DFT results

r2SCAN gives Ru4GeSi3 (space group R3) (+3% biaxial strain in the (0001) plane) a volume per atom of 14 Å3/atom.

PBEsol predicts that monoclinic TiIr2NiSi4 (space group #6) has a volume per atom of 14 Å3/atom.

PBEsol predicts that hexagonal NiCu (space group #187) has a volume per atom of 11 Å3/atom.

MACE-MPA-0 (machine-learned potential) predicts that monoclinic ZnSnO2 (space group #6) has a volume per atom of 16 Å3/atom.

PET-OMAD-S (machine-learned potential) gives rhombohedral Sn3PtS8 (space group #166) (+1.6% (0001) biaxial strain) a volume per atom of 23 Å3/atom.

r2SCAN gives ZrTiN2 (space group Cmmm) a volume per atom of 11 Å3/atom.

PBEsol gives CoSb2 (space group Pnnm) (-1% biaxial strain in the (010) plane) a volume per atom of 19 Å3/atom.

PET-OMat-S (machine-learned potential) predicts that hexagonal LiNiGa (space group #189) has a volume per atom of 13 Å3/atom.